Computed values

Hf2 Mn1 Sb5 Zr8 (I422) / r2SCAN / calculated energy band gap 0.00 eV